Simulation summary

Within r²SCAN+rVV10, the reaction C2H5* → C2H5(g) (desorption of a radical) at a surface Ga atom at the trench's edge on otherwise adsorbate-free β2(2×4) GaAs(001) (one As neighbor left uncapped, A_cell = 2.55 nm²) (remark: not checked against measurements) is found to have a reaction energy for desorption of 1.44 eV.